Calculated properties

diffusion of the pair of substitutional Cl and a vacancy on Si sites along the (103)[010] symmetric tilt grain boundary in C11b WSi2 was studied in r2SCAN meta-GGA (remark: not checked against measurements), where its migration barrier (along [010]) equals 2.70 eV, its migration barrier (along [-301]) equals 3.13 eV, its migration barrier in the easiest direction minus the bulk's equals 1.14 eV and its migration barrier in the easiest direction minus the bulk's, plus the segregation energy equals -0.50 eV.
Within RPBE//rev-vdW-DF2, the fragmentation of adsorbed SiH3CH3 into adsorbed SiH2CH3 and one hydrogen adatom on the Si-terminated (112) face of tetragonal MoSi2 with silicon predeposited at an areal density of 16.9 atoms/nm² (1.24 nm² surface supercell) (remark: the surface itself rearranges; the layer rearranges into a lower form than its reference; the layer has a lower arrangement that the search missed; counts from the reactant's rearranged layer; the reactant is unbound in this method, so this means little) is found to have an activation barrier from the adsorbed reactant of 0.48 eV.
Within RPBE on r²SCAN geometries, migration of the Ag interstitial in NbSi2 (space group P6_222) (remark: not checked against measurements) is found to have a migration barrier (in all three dimensions) of 0.62 eV and a solution energy at the highest saddle (against bulk Ag) of 5.51 eV.
Within LAK on r²SCAN geometries, an O atom (bonded to 3 In and 1 Ga; 3.90 Å from the defect) at an O vacancy holding two H (charge +2; as one H on metal and a hydroxyl; the missing O was bonded to 2 In and 1 Ga; nearest metals Ga at 1.8 Å, In at 2.1 Å, In at 2.5 Å, Ga at 2.9 Å and Zn at 3.1 Å) in In-Ga-Zn oxide (amorphous, 2:3:1 metal atomic ratio) (remark: such values missed their lab check; a learned potential made the glass) is found to have a quadrupole coupling C_Q of ¹⁷O of -0.96 MHz.
Within GGA-PBEsol, randomly placed Ti atoms on Al sites in AlRu (space group Pm-3m) (concentration 24% on the aluminum sublattice, 11.8 per 100 sites overall) is found to have a shortest distance from Ti to the nearest Ti of 3.02 Å, a shortest distance from Ti to the nearest Al of 2.91 Å, a shortest distance from Ti to the nearest Ru of 2.55 Å, a shortest distance from Al to the nearest Al of 2.94 Å, a shortest distance from Al to the nearest Ru of 2.56 Å and a shortest distance from Ru to the nearest Ru of 2.92 Å.
Within r²SCAN+rVV10//rev-vdW-DF2, HF adsorbed on Al-terminated Ni2Al3(10-11) (remark: the same calculation in rev-vdW-DF2 missed its lab check) is found to have an adsorption energy (negative if bound) of -0.45 eV.
a metal-ferroelectric-metal stack of (001)-oriented Pca2_1 Hf0.5Zr0.5O2 and Si-terminated CoSi2(001) at zero bias (8 cation planes thick, ordered alloy, fluorite-type CoSi2 strained to fit the film, abrupt single-domain model, polarization counted from cubic fluorite, with 1/2 O added and 1/2 H added for each outermost cation at its top interface) was studied in r²SCAN+rVV10 (remark: not checked against measurements; the electrode is strained by up to 5.1%; an electrode reconstructed), where its energy difference between the polarities (polarized up minus down) equals 0.39 J/m² and its voltage on the top electrode that makes both polarities equally stable (to first order) equals -0.45 V.
Within transition-state theory on r²SCAN on r²SCAN+rVV10 geometries, one Ar atom in Si44O66 model of amorphous SiOₓ with x = 1.5 (remark: not checked against measurements; the glass is a bond-switching model; uncertain by an order of magnitude or more; a real film may be far more permeable; in some cells the top is approximate, as no saddle converged) is found to have a log10 of the permeability in mol/(m s Pa) (dilute gas, 25 °C, median over 5 cells) of -40.2, a log10 of the permeability in mol/(m s Pa) (dilute gas, 200 °C, median over 5 cells) of -30.6, a log10 of the permeability in mol/(m s Pa) (dilute gas, 400 °C, median over 5 cells) of -25.7 and a log10 of the permeability in mol/(m s Pa) (dilute gas, 900 °C, median over 5 cells) of -20.8.
The Al_Hf-V_O complex in monoclinic HfO2 (space group P2_1/c) (O site, CN = 3 (Hf), d_avg = 2.08 Å, M = 1 μB (q = 0), 0 μB (q = -1), metastable at q = -1) was studied in HSE06 hybrid DFT (remark: such barriers missed their lab check, and real ones can be far lower), where its classical capture barrier from the configuration-coordinate curves (electron capture at charge 0) equals 0.00 eV and its Marcus capture barrier (electron capture at charge 0) equals 0.01 eV.
B on Si's site next to interstitial Li in α-quartz SiO2 (space group P3221) (charge -1, spin 1/2, about C1 symmetry, nucleus: O with 2 Si at 1.60 to 1.75 Å and 1 Li at 2.09 Å, 1.75 Å from the atom with the most spin) was studied in PBEsol on HSE06 geometries (remark: this charge is never the stable one), where its isotropic ¹⁷O hyperfine coupling a equals -197 MHz, its axial ¹⁷O hyperfine coupling b (A∥ = a + 2b) equals -13.1 MHz, its quadrupole coupling eQVzz/h of ¹⁷O equals -4.53 MHz and its net spin on the atom (in its Voronoi cell) equals 0.108 electrons.
A surface Si atom (bonded to 3 Ge, and to Zr of the adsorbate; 0.2 Å above the adsorbate-free surface's top heavy atom) beside the adsorbed product of the step Si-H* + ZrCp(NMe2)3 → Si-Zr(C5H5)(NMe2)2* + HNMe2 on Si0.5Ge0.5(100)-(2×1):H with one H per dimer atom (surface concentration Γ = 0.82 nm⁻²) was studied in PBEsol ΔSCF on r²SCAN+rVV10 geometries (remark: its lab check passed, but had no case like this; one random arrangement of the alloy; the product may have lower forms), where its core-level Si 2p3/2 binding energy (from the vacuum level of the adsorbate-free surface, calibrated to one measured line) equals 103.77 eV and its core-level Si 2p3/2 binding-energy shift (relative to the substrate's own line) equals -0.31 eV.
the reaction Ni(tmeda)Cl2(g) + 6 SiH3Cl(g) → NiSi2(s) + tmeda(g) + 4 SiH2Cl2(g) + 5 H2(g) (tmeda: tetramethylethylenediamine) was studied in RPBE//rev-vdW-DF2 (remark: this method missed its lab check, putting depositions too far uphill), where its electronic reaction energy equals -2.24 eV, its reaction free energy with each gas at 1 bar (200 °C) equals -4.09 eV, its reaction free energy with each gas at 1 bar (300 °C) equals -4.42 eV and its reaction free energy with each gas at 1 bar (400 °C) equals -4.77 eV.
the reaction TiCl4(g) + 11/6 (CH3)2NNH2(g) → TiN(s) + 11/6 CH3NCH2(g) + 1/6 N2(g) + 4 HCl(g) + 1/2 NH3(g) was studied in r²SCAN+rVV10//rev-vdW-DF2 (remark: this method missed its lab check, putting depositions too far uphill), where its electronic reaction energy equals 1.83 eV, its reaction free energy with each gas at 1 bar (200 °C) equals -1.18 eV, its reaction free energy with each gas at 1 bar (300 °C) equals -1.69 eV and its reaction free energy with each gas at 1 bar (400 °C) equals -2.20 eV.
Within transition-state theory with Eckart tunneling on r²SCAN-D4//ωB97X-D3(BJ), the gas-phase protolysis TaHI4 + H2 → TaH2I3 + HI (remark: the same calculation in ωB97M-V missed its lab check on rates) is found to have a log10 of the rate constant in cm³ molecule⁻¹ s⁻¹ (100 °C, high-pressure limit) of -30.1, a log10 of the rate constant in cm³ molecule⁻¹ s⁻¹ (200 °C, high-pressure limit) of -26.1, a log10 of the rate constant in cm³ molecule⁻¹ s⁻¹ (300 °C, high-pressure limit) of -23.5 and a log10 of the rate constant in cm³ molecule⁻¹ s⁻¹ (400 °C, high-pressure limit) of -21.7.
An O atom (bonded to 1 Ga and 2 Zn; 1.66 Å from the defect) at interstitial H (charge +1; as a hydroxyl; nearest metals Ga at 2.4 Å, Zn at 2.5 Å, Ga at 2.5 Å, Ga at 2.6 Å and Zn at 3.3 Å) in a-GaZnO (Ga:Zn = 2:1) was studied in LAK on r²SCAN geometries (remark: such values missed their lab check; a learned potential made the glass; the sign means little, as η is near 1), where its quadrupole coupling C_Q of ¹⁷O equals -3.46 MHz.
Within a mean-field microkinetic model on r²SCAN+rVV10//rev-vdW-DF2 (worse than guessing on published processes), thermal atomic layer deposition of Co on Co(0001) from Co(CH2CHCH2)(CO)3 and (CH3)3CNH2, with Co(CH2CHCH2)(CO)3 dosed first (doses: 10 Pa for 2 s then 100 Pa for 10 s, with 5 s purges) (remark: this model missed its lab check; the model has no sink for the precursor's carbon, so any that stays limits growth; saturation is unsure, as dense layers rebuild the surface; no growth of Co, with solid C favoured; that may be false, as this functional puts deposition too far uphill) is found to have a net Co growth per cycle (100 °C) of 0.00 atoms/nm².
An O atom (bonded to 2 In and 1 Ga; 2.89 Å from the defect) at an O vacancy (charge 0; the missing O was bonded to 3 Ga; nearest metals Ga at 1.4 Å, Ga at 1.7 Å, Ga at 2.4 Å, Ga at 3.5 Å and In at 3.6 Å) in In-Ga-Zn oxide (amorphous, 1:4:1 metal atomic ratio) was studied in r2SCAN meta-GGA (remark: such values missed their lab check; a learned potential made the glass), where its quadrupole coupling C_Q of ¹⁷O equals 5.71 MHz and its field-gradient asymmetry η equals 0.49.
Within rev-vdW-DF2 on r²SCAN+rVV10 geometries, the reaction Nb-O + HCl → Nb-Cl + H-O of one molecule with one Nb-O bond in non-crystalline Nb2O5 (one bond chosen as representative, 1.94 Å long, coordination 7 O at the attacked Nb and 2 Nb at the leaving O, angle at that O 166°) (remark: the same calculation in r2SCAN+rVV10 missed its lab check on reaction energies; a learned potential made the glass; other bonds change too; the search is unsure in glasses with a metal; the molecule falls apart with no barrier; the attacked bond doesn't fully break) is found to have a reaction energy (from the free gas and the empty glass, negative if favourable) of 0.08 eV.
The Sc_Ga-F_i complex in GaN (charge 0, spin 1/2, about Cs symmetry, nucleus: Sc with 1 F at 1.94 Å and 4 N at 2.04 to 2.46 Å, part of the defect, 3.12 Å from the atom with the most spin) was studied in r²SCAN on HSE06 geometries (remark: transition-metal guests' couplings missed their lab check; this charge is never the stable one), where its isotropic ⁴⁵Sc hyperfine coupling a equals -9.34 MHz and its axial ⁴⁵Sc hyperfine coupling b (A∥ = a + 2b) equals 0.60 MHz.
upward diffusion of subsurface fluorine at the Ni/Si-terminated (111) facet of NiSi (b < a < c, F adlayer at 5.2 nm⁻² (4/cell), most weakly held adatom, most stable subsurface site (≤ 2.15 Å) to most stable surface site, coadsorbed atoms left on the surface) was studied in BEEF-vdW + harmonic transition-state theory on rescaled rev-vdW-DF2 geometries and vibrations (remark: not checked against measurements; metastable, as a structure with another adatom moved lies lower; a whole plane shifted sideways, so it may depend on the slab's size; the saddle leads to a state with another adatom moved), where its log10 of the rate constant in s⁻¹ (200 °C) equals 10.5, its log10 of the rate constant in s⁻¹ (300 °C) equals 10.9 and its log10 of the rate constant in s⁻¹ (400 °C) equals 11.2.
Within HISS, an O vacancy with added N near the interface of amorphous Al2O3 on bixbyite In2O3(001) (0.1 Å into the amorphous Al2O3 from interface 1) (remark: one site in one model; includes a wider rearrangement of the stack; the defect moves or rebonds away from this site; not checked against measurements) is found to have a binding energy (positive if bound) relative to a free N atom (charge +1 before and after) of 3.39 eV.
the reaction Rh(acac)(cod)* → Rh(cod)* + acac* on Rh(111) precovered with 5.1 O per nm² (1.57 nm² cell, acac: acetylacetonate, cod: 1,5-cyclooctadiene) was studied in rev-vdW-DF2 (remark: DFT didn't follow the whole path), where its Rh-O distance in the transition state (breaking bond) equals 2.62 Å, its magnitude of the transition state's imaginary frequency (rigid slab) equals 58 cm-1, its net Bader charge on the adsorbate in the transition state equals 0.05 e and its zero-point correction to the forward barrier equals -0.05 eV.
Within r2SCAN meta-GGA, an O atom (bonded to 2 In and 1 Ga; to 2 In and 2 Ga without the defect; 2.66 Å from the defect) at an O vacancy (charge +2; the missing O was bonded to 2 In and 2 Ga; nearest metals Ga at 2.0 Å, Ga at 2.1 Å, In at 2.4 Å, In at 2.5 Å and Ga at 3.2 Å) in a-InGaO (In:Ga = 1:1) (remark: not checked against measurements; a learned potential made the glass; without the cell's charged background, about 0.2 eV higher per unit of positive charge; with the core hole its sign may differ) is found to have an initial-state O 1s binding-energy shift (relative to its element's mean in the defect-free film) of -0.12 eV and an initial-state O 1s binding-energy shift (relative to the same atom without the defect) of -0.15 eV.
An O atom (bonded to 1 Ga and 3 Zn; 3.95 Å from the defect) at interstitial H (charge +1; as a hydroxyl; nearest metals Zn at 2.3 Å, Zn at 2.4 Å, Ga at 2.6 Å, Zn at 2.7 Å and Zn at 3.1 Å) in a-GaZnO (Ga:Zn = 1:2) was studied in r2SCAN meta-GGA (remark: such values missed their lab check; a learned potential made the glass; includes a lasting rearrangement of the glass; the sign means little, as η is near 1), where its quadrupole coupling C_Q of ¹⁷O equals -2.48 MHz and its field-gradient asymmetry η equals 0.93.
One impact of a neutral 50 eV Ar atom on structurally rearranged model of a-Si3N4 with F and NH species (θ = 30°, impact parameters 1.59 Å to H at 1.0 Å below the top and 1.66 Å to N at 1.8 Å below the top, T = 0 K) was studied in PBEsol molecular dynamics (remark: not checked against measurements; one trajectory, not a mean; a learned potential made the glass), where its greatest depth of the Ar (below the host's highest atom, negative above it) equals 3.64 Å and its greatest recoil energy of any of the slab's atoms equals 13.62 eV.
An N dangling bond (backed by two Si) with O in place of the N (charge 0; 3.6 Å into the amorphous Si4O5N2 from the interface; nearest its centre are O at 0.0 Å, Si at 1.6 Å and Si at 1.6 Å) in a stack of Si4O5N2/Si(001) stack was studied in PBEsol on HSE06 geometries (remark: atoms' shifts narrowly missed their lab check; one small model of the interface), where its initial-state Si 2p binding-energy shift caused by the defect (mean over 2 atoms 1.6 Å from the defect's centre) equals 0.29 eV, its initial-state O 1s binding-energy shift caused by the defect (one atom 2.6 Å from the defect's centre, the lower in value of 2 sorts there) equals 0.04 eV, its initial-state O 1s binding-energy shift caused by the defect (one atom 2.6 Å from the defect's centre, the higher in value of 2 sorts there) equals 0.10 eV, its initial-state O 1s binding-energy shift caused by the defect (one atom 2.7 Å from the defect's centre) equals 0.09 eV, its initial-state N 1s binding-energy shift caused by the defect (one atom 2.7 Å from the defect's centre) equals 0.11 eV and its initial-state N 1s binding-energy shift caused by the defect (mean over 2 atoms 2.8 Å from the defect's centre) equals 0.10 eV.
the reaction HfCp2* → Hf(cyclo[CCHCHCHCH])(Cp)* + H* on Si-terminated HfSi(210) (axes b < c < a) was studied in rev-vdW-DF2, where its C-H distance in the transition state (breaking bond) equals 1.47 Å, its magnitude of the transition state's imaginary frequency (rigid slab) equals 881 cm-1, its net Bader charge on the adsorbate in the transition state equals -0.09 e and its zero-point correction to the forward barrier equals -0.15 eV.
A surface Pt atom (bonded to 9 Pt, and to Ti of the adsorbate; 0.2 Å above the adsorbate-free surface's top heavy atom) beside the adsorbed product of the step Ti(NMe2)4 → Ti(NMe2)3* + NMe2* on bare Pt(111) (coverage 0.94 per nm²) was studied in r²SCAN+rVV10 (remark: the program warned about the relaxation's electronic state; the product may have lower forms), where its shortest bond length Pt-Pt equals 2.74 Å, its longest bond length Pt-Pt equals 2.92 Å and its bond length Pt-Ti (to the adsorbate) equals 2.42 Å.
the H-transfer step from adsorbed CH3OH to the Ir(100) surface, CH3OH* → CH2OH* + H* was studied in RPBE//rev-vdW-DF2, where its activation barrier from the adsorbed reactant equals 0.72 eV and its energy of the transition state relative to the gas-phase reactant equals 0.59 eV.
gaseous SeO2Br (name: bromodioxoselenium) was studied in binary-encounter-Bethe (BEB) theory on Hartree-Fock orbitals with an ωB97M-V threshold (remark: this method missed its lab check; its ionization threshold is unsure), where its peak total electron-impact ionization cross section equals 8.85 Å².
an unsupported (101) nanosheet comprising 6 cationic layers of t-ZrO2 (P42/nmc) (indexed on a 3.6 × 3.6 × 5.2 Å cell, with 2 H2O taken up on each face, doped with 2 Y for Zr and 1 O vacancy per 45 Å² cell, dopants in the outermost cation layer) was studied in r²SCAN+rVV10 (remark: not checked against measurements; sensitive to the arrangement of H; the k-mesh can miss a band edge), where its ionisation energy (face near the dopants) equals 5.68 eV, its ionisation energy (far face) equals 6.88 eV, its electron affinity (face near the dopants) equals 1.09 eV, its electron affinity (far face) equals 2.29 eV and its calculated band gap (counting any surface states) equals 4.59 eV.
InP (F-43m) with Al replacing 3.12% of the In atoms (6.1×10²⁰ cm⁻³) (neutral dopants in a periodic supercell, lattice constants fixed at the undoped r2SCAN+rVV10 values, without SOC) was studied in HSE06 on r²SCAN geometries (remark: not checked against measurements), where its shift of the valence band edge on doping (aligned at the host's cores) equals -0.021 eV, its spectral weight kept by the valence band edge equals 98 %, its share of the valence band edge on Al equals 0.3 %, its shift of the conduction band edge on doping (aligned at the host's cores) equals 0.008 eV, its spectral weight kept by the conduction band edge equals 100 % and its share of the conduction band edge on Al equals 0.9 %.